Crystal  Symmetry  Case  Theory  Remark  Result
CsTiTe$_{2}$  C2/c, no. 15  neutral Cs self-interstitial, 32-atom supercell, referenced to the pure elements  GGA-PBEsol  -  formation enthalpy 0.1 eV
Mg$_{3}$Ga$_{13}$  Amm2, no. 38  neutral Mg vacancy defect (next to 10 Ga and 2 Mg), Mg-rich case, periodic cell with 32 atoms  GGA-PBEsol  -  formation enthalpy 0.6 eV
HfPd5Al  P4/mmm  neutral Al-on-Pd antisite (11-fold site), 56-atom cell, from the pure elements  r²SCAN  -  formation enthalpy 0.3 eV
HfTi$_{4}$Al$_{2}$C$_{3}$  R$\bar{3}$m, no. 166  neutral Al vacancy defect, 40-atom supercell, referenced to the pure elements  r²SCAN  -  formation enthalpy 2.9 eV
Na$_{2}$LaReN$_{4}$  C2, no. 5  -  GGA-PBEsol  -  median of the energy distribution of optical transitions 4.768 eV
SrCuGa2Al  I-4m2  Ge substituting for Ga, 1 in 10  r²SCAN  -  density of states within about 0.4 eV of the Fermi energy 0.320 states/eV per atom
Ru$_{2}$IrCo  P$\bar{6}$m2, no. 187  -  GGA-PBEsol  without LO-TO splitting  highest Γ-point phonon frequency 286 cm⁻¹
Ti$_{8}$AlSb$_{2}$  C2/m, no. 12  -  HISS  -  density of states within about 0.4 eV of the Fermi energy 0.660 states/eV per atom
SnPtS$_{2}$Se$_{2}$  C2/m, no. 12  -  mTASK  -  effective mass of electrons 0.69 m0
Mn$_{4}$ZnGaC$_{2}$  P$\bar{6}$m2, no. 187  (11$\bar{2}$0)-oriented surface, t$_{film}$ = 7.1 Å  HSE  -  density of states within about 0.2 eV of the Fermi energy 0.285 states/eV per atom; spin polarization near E$_{F}$ 2.06 %; largest local magnetic moment (spin contribution) 3.239 μB
monteponite (CdO)  -  substitutional Pd impurity at the Cd site, sublattice concentration 1/16  N12  doubtful: the average over energy may be far from the value at the Fermi level itself, and can even change the other way  density of states within about 0.4 eV of the Fermi energy 0.183 states/eV per atom
Al2B3As3Sb2  Imm2  -  GGA-PBEsol  -  volume 19 Å³/atom